DD-PBE0 on HSE06 geometries gives interstitial copper in m-HfO2 (charge +2, spin 1/2, about Ci symmetry, nucleus: Cu with 4 O at 1.90 to 1.91 Å and 2 Hf at 2.55 Å, part of the defect and with the most spin) (remark: not checked against measurements) a ⁶³Cu quadrupole coupling constant C_Q of 15.5 MHz.
DD-PBE0 on HSE06 geometries gives interstitial copper paired with boron on the silicon site in quartz (SiO2) (P3221) (charge -1, spin 1/2, about C2 symmetry, nucleus: Cu with 2 O at 2.07 Å and 1 Si at 2.34 Å, part of the defect and with the most spin) (remark: not checked against measurements; this charge is never the stable one) a ⁶³Cu quadrupole coupling constant C_Q of -34.7 MHz.
HSE06 predicts that Cu on Ti's site in rutile TiO2 (P42/mnm) (charge -1, spin 1, about D2h symmetry, nucleus: Cu with 6 O at 1.99 Å, part of the defect and with the most spin) (remark: not checked against measurements) has a ⁶³Cu quadrupole coupling constant C_Q of -19.8 MHz and an EFG asymmetry parameter η of 0.54.
HSE06 gives an oxygen monovacancy paired with copper on the zinc site in wurtzite ZnO (charge +2, spin 1/2, about Cs symmetry, nucleus: Cu with 3 O at 1.85 to 1.89 Å, part of the defect and with the most spin) (remark: not checked against measurements) a ⁶³Cu quadrupole coupling constant C_Q of 42.3 MHz and an EFG asymmetry parameter η of 0.75.
PBEsol on HSE06 geometries predicts that copper on the zirconium site in monoclinic ZrO2 (charge 0, spin 1/2, about C1 symmetry, nucleus: Cu with 4 O at 1.81 to 1.89 Å, part of the defect, 3.07 Å from the atom with the most spin) (remark: not checked against measurements) has a ⁶³Cu quadrupole coupling constant C_Q of 74.1 MHz.
HSE06 predicts that copper on the silicon site in 4H-SiC (4H polytype, charge -2, spin 1/2, on the hexagonal site of Si, about Cs symmetry, nucleus: Cu with 4 C at 2.01 to 2.05 Å, part of the defect and with the most spin) (remark: not checked against measurements) has a ⁶³Cu quadrupole coupling constant C_Q of 90.1 MHz and an EFG asymmetry parameter η of 0.49.
HSE06 predicts that a substitutional copper dopant in C (Fd-3m) (charge -2, spin 1/2, about Cs symmetry, nucleus: Cu with 6 C at 1.78 to 2.49 Å, part of the defect and with the most spin) (remark: not checked against measurements) has a ⁶³Cu quadrupole coupling constant C_Q of -144 MHz and an EFG asymmetry parameter η of 0.16.
DD-PBE0 on HSE06 geometries predicts that copper on the aluminum site in sapphire (Al2O3) (charge 0, spin 1, about C3 symmetry, nucleus: Cu with 6 O at 1.93 to 2.00 Å, part of the defect and with the most spin) (remark: not checked against measurements) has a ⁶³Cu quadrupole coupling constant C_Q of 0.11 MHz.